| Compound | Case | Method | Remark | Result |
|---|---|---|---|---|
| polar orthorhombic (Pca21) Hf0.5Zr0.5O2 with Ge on 6.25% of the cation sites | (111) film at +1% biaxial strain, one quasi-random Hf15Zr15Ge2O64 cell, lowest unconstrained path found for polarization reversal in 32 formula units | DFT-LDA | not checked against measurements; the saddle is unconfirmed | transition-state energy for polarization switching, relative to the initial polar state 17.4 meV per formula unit |
| P-4m2 phase of Si3Ge with indium substituted for 6.25% of its germanium atoms (7.5×10²⁰ dopants per cm³) | ordered alloy supercell, periodic charge-neutral doping, pristine r2SCAN lattice constants, SOC not included | TASK on r²SCAN geometries | the same calculation in HSE06 missed its lab check | calculated shift in bandgap energy from the undoped to the doped crystal (host-like band edges) -0.110 eV |
| In adatom on Co(0001) | - | r²SCAN+rVV10 | this method missed its lab check on barriers | Ed (hopping, easiest direction) 0.061 eV |
| near-interface oxygen vacancy in a-HfO2/a-Al2O3 | 0.5 Å deep in the a-Al2O3 layer measured from interface 2, bonded to 2 Al and 1 Hf | HSE | one site in one model; the glass itself may hold the carrier; this method missed its lab check; includes rebonding | mass-weighted displacement ΔQ between charge states 0 and -2 12.3 amu^½ Å |
| gas-phase reaction MoI4 + SiH4 → MoHI3 + SiH3I | - | PBE0-D3(BJ) | not checked against measurements; oxidative addition wasn't searched | enthalpy of activation, ΔH‡, at T = 298 K for a single step, with separated reactants as the zero of enthalpy 71.3 kJ/mol; activation entropy ΔS‡ at 298 K and 1 bar, elementary step, referenced to the isolated reactants -137 J/(mol K) |
| interstitial Zn atom in low-density a-SiO2 | total cell charge +1, mean over cells of the lowest-energy site | r²SCAN | the glass is a bond-switching model | Bader effective charge of Zn, positive for electron loss 0.81 e; net magnetic moment (spin) 1 μ_B |
| the reaction CH2CCH2* → CH2CCH* + H* on Mo(321) | - | RPBE//rev-vdW-DF2 | not checked against measurements | ΔrE for separately adsorbed species -0.81 eV |
| OH-terminated amorphous SiO2 (4.1 OH nm⁻²) | reaction O-H* + SiMe2(nOct)(NMe2) → O-SiMe2(nOct)* + HNMe2 (SiMe2(nOct)(NMe2) = (dimethylamino)dimethyl(octyl)silane), 2.90 nm² supercell | r²SCAN+rVV10 | not checked against measurements; one patch of a glass that a learned potential made; the slab has a lower form | reaction energy between isolated reactants and isolated products -1.10 eV; ΔE_rxn (separated reactants → separated products, surface annealed) -1.21 eV |
| Ni(PF3)4/NiAl(110) adsorption system (Al/Ni-terminated, 12.2 Al/nm² preadsorbed) | surface cell area 1.64 nm² | rev-vdW-DF2 | - | sum of net atomic Bader charges over the adsorbate -0.14 e; change in work function due to adsorption -0.02 eV; highest-frequency harmonic mode of the adsorbate 895 cm^-1 |
| gaseous RuI(CO)⁺ | triplet, cation of: carbonyliodoruthenium | ωB97X-D3(BJ) | - | harmonic vibrational frequency of mode 1 of 6 (ascending order) 92 cm^-1; harmonic vibrational frequency of mode 2 of 6 (ascending order) 285 cm^-1; harmonic vibrational frequency of mode 3 of 6 (ascending order) 395 cm^-1; harmonic vibrational frequency of mode 4 of 6 (ascending order) 448 cm^-1; harmonic vibrational frequency of mode 5 of 6 (ascending order) 488 cm^-1; harmonic vibrational frequency of mode 6 of 6 (ascending order) 2239 cm^-1 |
| F_i in a-InGaZnO4 (quench rate 3 K/ps) | site of a threefold-coordinated fluoride anion at charge -1, F bound to In at 2.17 and 2.23 Å and Zn at 2.47 Å, EF at the bottom of the conduction band, ½F2 reference | DD-PBE0 | a learned potential made the glass; not checked against measurements; one site in one model | formation energy in charge state -1 -3.36 eV |
| dissociation of adsorbed SiClF2 into adsorbed SiF2 and adsorbed Cl on the Ru/Si-terminated (110) surface of CsCl-type RuSi | - | optB88-vdW//rev-vdW-DF2 | not checked against measurements | ΔrE for separately adsorbed species 0.54 eV |